Calculated properties

## CsO (Immm), N incorporated on the O sublattice, 1 in 16
SevenNet-l3i5 (machine-learned potential) results
substitution energy E_sub: 2.48 eV

## CoWSi4 (P4/mmm), Al incorporated on the Co sublattice, 1 in 4
PBEsol results
substitution energy E_sub: 3.99 eV

## AlGaIn2O6 (R3), Hg incorporated on the Al sublattice, 1 in 4
LDA results
remark: doubtful: it includes the strain energy of another functional's geometry
substitution energy E_sub: 9.20 eV

## GaAlN2 (P3m1), C substituting for N (next to 1 Al and 3 Ga), 1 in 18
PBE results
remark: doubtful: it includes the strain energy of another functional's geometry
substitution energy E_sub: 3.79 eV

## ordered HgS0.5Se0.5 (P3m1), Br incorporated on the Se sublattice, 1 in 9
MACE-MPA-0 (machine-learned potential) results
substitution energy E_sub: -0.47 eV

## Nb4As3P (C2), C substituting for As (site 2 of 2), 1 in 12
PBE results
remark: doubtful
substitution energy E_sub: 1.97 eV

## wurtzstannite CdCu2GeS4, P incorporated on the S sublattice (site 2 of 3), 1 in 16
PBE results
substitution energy E_sub: 1.12 eV

## ScCu2InO4 (P-3m1), Zr substituting for Sc, 1 in 4
PBEsol results
remark: doubtful: it includes the strain energy of another functional's geometry
substitution energy E_sub: 1.13 eV

## ZrGa3 (I4/mmm), Ta substituting for Zr, 1 in 9
PET-OMat-S (machine-learned potential) results
substitution energy E_sub: 1.36 eV

## PtNiSi2 (Pmn21), Pd substituting for Ni, 1 in 8
r2SCAN results
remark: doubtful: it includes the strain energy of another functional's geometry
substitution energy E_sub: -0.16 eV

## γ-FeNaO2, Mn incorporated on the Fe sublattice, 1 in 8
PBEsol results
substitution energy E_sub: -0.27 eV

## Al2NP (P3m1), S incorporated on the N sublattice, 1 in 9
MACE-MPA-0 (machine-learned potential) results
substitution energy E_sub: 0.01 eV

## crednerite (MnCuO2), Cd incorporated on the Mn sublattice, 1 in 9
r2SCAN results
remark: not the ground state; doubtful: it includes the strain energy of another functional's geometry
substitution energy E_sub: 2.52 eV

## ordered Ge0.25Si0.75O2 (Cmmm), F incorporated on the O sublattice (site 1 of 3), 1 in 16
SevenNet-l3i5 (machine-learned potential) results
substitution energy E_sub: 0.93 eV

## Mg2AlIn (P2/m), Sn substituting for Al, 1 in 8
PBE results
remark: doubtful: it includes the strain energy of another functional's geometry
substitution energy E_sub: -0.23 eV

## Ga6N5P (Cm), Se incorporated on the N sublattice (site 3 of 5), 1 in 10
PBEsol results
substitution energy E_sub: 2.09 eV